First-principles data

Q: What does optB86b-vdW give for tetragonal Ta4VMn5 (space group P4/mmm, #123) (remark: doubtful: it includes the strain energy of another functional's geometry)?
A: The enthalpy of formation is -0.28 eV per atom.

Q: What does HSE06 give for Sr2HfSe4 (space group P21/m)?
A: The enthalpy of formation is -1.84 eV per atom.

Task: estimate the r2SCAN result for Mg2AgGaTe3Se (space group Cm).
Answer: enthalpy of formation -0.76 eV per atom

Task: estimate the HSE06 result for tetragonal Y2Pt5P2 (space group P4/mmm, #123).
Answer: enthalpy of formation -1.18 eV per atom